DFT results

## LaCuAcO4 (I4mm, #107), double counting: following, kelvin: 600
PBEsol+DMFT at 600 K, paramagnetic results
lasting local moment by DMFT: 0.8 μB
largest instantaneous local moment along one axis by DMFT: 0.92 μB